CuF$_3$ (copper(III) fluoride) in #167, (10$\bar{1}$0) plane strained biaxially by -2.4%; LAK; computed energy band gap: 0.0 eV
Cu$_6$MoTi$_2$ in #191; r2SCAN; average volume per atom: 13 Å^3/atom
Al$_3$GaAs$_2$Sb$_2$ in #156, shear strain of +3.38% between the [0001] and [11$\bar{2}$0] directions; PBEsol+D3(BJ); energy difference ΔE with respect to the unstrained lattice: 2.293 meV/atom; shear stress σ$_s$: 0.854 GPa
HgZnCd$_4$Se$_6$ in #8; PET-OMAD-S (machine-learned potential); formation energy from the elements: -0.5 eV/atom
AuLaS$_2$O in #4; PBEsol (remark: doubtful: the cell and its end members may not have kept one structure); mixing enthalpy with respect to P21/m LaAuO$_3$ and P21/m LaAuS$_3$: 46.25 meV/atom
PtBe$_5$ in #216, (001) plane strained biaxially by -3.6%; r2SCAN; average volume per atom: 8 Å^3/atom
alpha-antimony(III) telluride, ε_[1$\bar{1}$00] = -1.6%, uniaxial; HSE06+D3(BJ) (remark: doubtful: the gap is so narrow that the bands may be crossed or inverted); computed energy band gap: 0.1 eV [experimental value: unstrained Sb2Te3 (R-3m): band gap = 0.3 eV (300 K)]
RhLa$_2$ in #164; HSE06 (remark: without LO-TO splitting); highest optical phonon frequency at Γ: 133 cm^-1
AlIn$_2$NP$_2$ in #119; HSE06; computed E$_g$^dir: 0.757 eV; hole conductivity effective mass (directional harmonic mean): 0.242 mₑ; Hill-averaged shear modulus G$_H$: 45.80 GPa; Hill-averaged Young's modulus: 118.3 GPa; C$_{11}$: 170.6 GPa; C$_{12}$: 41.23 GPa
Zn$_4$OTe$_3$ in #215, (001) plane strained biaxially by +3%; HSE06; energy difference ΔE with respect to the unstrained lattice: 9.783 meV/atom; average in-plane normal stress (+ tensile, − compressive): 2.135 GPa
IrMoZrHf in #216; r2SCAN; lowest zone-centre optic mode frequency (negative when imaginary): 138.5 cm^-1; λ$_{ep}$: 0.669; conduction-electron mean free path at 300 K: 9.124 nm
InZn$_2$AgSe$_4$ in #121, (001) plane strained biaxially by -1.5%; r2SCAN; energy difference ΔE with respect to the unstrained lattice: 2.087 meV/atom; average in-plane normal stress (+ tensile, − compressive): -0.898 GPa